Calculated properties

ZnLuKTe₃ (Cmcm), (010)-oriented surface by r2SCAN+rVV10 → surface energy per unit area 0.3 J/m^2
ordered GeTe₀.₂₅Se₀.₇₅ (R3m), (11-20)-oriented surface by r2SCAN+rVV10 → surface energy per unit area 0.4 J/m^2
Ag₅PtCa₆ (Cmmm), (132)-oriented surface by r2SCAN meta-GGA → surface energy per unit area 0.7 J/m^2
Ga₂Mn₂S₅ (P-3m1), (0001)-oriented surface by r2SCAN+U+rVV10 → surface energy per unit area 0.1 J/m^2
AlAg₃Mg₄ (Im-3m), (321)-oriented surface by r2SCAN meta-GGA → surface energy per unit area 0.9 J/m^2
La9In4 (I4/m), (110) surface by r2SCAN meta-GGA → surface energy per unit area 0.8 J/m^2
Ga₃ZnCa₂ (Cm), (31-2)-oriented surface by r2SCAN meta-GGA → surface energy per unit area 0.9 J/m^2
NaCl-type BiNd, (100)-oriented surface by r2SCAN meta-GGA → surface energy per unit area 0.5 J/m^2
AgHg7In32Se24 (P1), (-121) surface by r2SCAN+rVV10 → surface energy per unit area 0.4 J/m^2
Al₃Ni₂Ba (Cmcm), (100)-oriented surface, nonmagnetic calculation by r2SCAN meta-GGA → surface energy per unit area 1.0 J/m^2
α-Ca₃N₂, (111)-oriented surface by r2SCAN meta-GGA → surface energy per unit area 0.8 J/m^2
Li2CuSn (Fm-3m), (210) surface by r2SCAN meta-GGA → surface energy per unit area 0.6 J/m^2
Ag16CdZn7Si8Se32 (I-4), (211) surface by r2SCAN meta-GGA → surface energy per unit area 0.4 J/m^2
siliceous ferrierite (SiO₂) (Immm), (001)-oriented surface by r2SCAN meta-GGA → surface energy per unit area 0.9 J/m^2; vs expt.: SiO2 (amorphous): mean surface energy 0.26 J/m² (296 K, total surface energy, anhydrous, heat of solution)
PdSn7W8O32 (C2), (11-1) surface by r2SCAN meta-GGA → surface energy per unit area 0.4 J/m^2
Ag2BeSnS4 (I-4), (100) surface by r2SCAN+rVV10 → surface energy per unit area 0.7 J/m^2
IrTiSi (Pnma), (111)-oriented surface by r2SCAN meta-GGA → surface energy per unit area 2.4 J/m^2
ZnNi₂P (Pnma), (301)-oriented surface, nonmagnetic calculation by r2SCAN meta-GGA → surface energy per unit area 1.4 J/m^2
TaVB4 (P6/mmm), (10-12) surface by r2SCAN+rVV10 → surface energy per unit area 2.2 J/m^2
ZrPd6Bi (Fm-3m), (331) surface by r2SCAN meta-GGA → surface energy per unit area 1.4 J/m^2
WTaB (Cmcm), (101)-oriented surface by r2SCAN meta-GGA → surface energy per unit area 3.4 J/m^2
YZrN2 (R-3m), (10-14) surface by r2SCAN meta-GGA → surface energy per unit area 1.4 J/m^2
Al₂Pd₅Y (I4/mmm), (100)-oriented surface by r2SCAN meta-GGA → surface energy per unit area 1.6 J/m^2
ordered MnSn₀.₀₆₂₅Si₀.₉₃₇₅O₃ (P1), (-111)-oriented surface by r2SCAN+U → surface energy per unit area 0.9 J/m^2